Computed values

At the r2SCAN+rVV10 level, a surface O atom (bonded to H and Hf, and to Hf of the adsorbate; donating an H bond to O; 2.7 Å below the adsorbate-free surface's top heavy atom) beside the adsorbed product of the step O-H* + O-HfCl3* → (O)2HfCl2* + HCl (earlier: HfCl4 binds at O-H and loses Cl as HCl) on am-HfO2 with a surface OH concentration of 6.7 per nm² (adsorbed at a surface density of 0.84 × 10¹⁴ per cm²) (remark: one small patch, and a learned potential made the glass; the product may have lower forms) shows a bond length O-H of 0.97 Å, a bond length O-Hf of 2.29 Å, a bond length O-Hf (to the adsorbate) of 2.07 Å and a hydrogen-bond length from H to its acceptor (donated to O) of 2.02 Å.

At the r2SCAN+rVV10 level, a surface O atom (bonded to H and Si, and to In of the adsorbate; donating an H bond to O; 0.1 Å below the adsorbate-free surface's top heavy atom) beside the adsorbed product of the step O-InMe2* + NH3 → O-InMe(NH2)* + CH4 (earlier: InMe3 binds at O-H and loses Me as CH4) on (101) face of alpha-cristobalite SiO2 carrying 4.9 hydroxyls per square nanometre as single silanols (adsorbed at a surface density of 0.61 × 10¹⁴ per cm²) (remark: the product may have lower forms) shows a bond length O-H of 0.98 Å, a bond length O-Si of 1.67 Å, a bond length O-In (to the adsorbate) of 2.33 Å and a hydrogen-bond length from H to its acceptor (donated to O) of 2.07 Å.

According to r2SCAN+rVV10, a surface O atom (bonded to H and Ir, and to Si of the adsorbate; 1.1 Å above the adsorbate-free surface's top heavy atom) beside reacted SiH2(NMe2)2 (split into C4H12N2Si (on Ir and O), H (on O) and H (on Ir)) on Ir(111) slab with a p(2×2) array of O adatoms in threefold fcc positions (¼ monolayer) (adsorbed at a surface density of 0.98 × 10¹⁴ per cm²) (remark: other products may be lower) has a bond length O-H of 0.97 Å, a bond length O-Ir of 2.34 Å and a bond length O-Si (to the adsorbate) of 1.70 Å.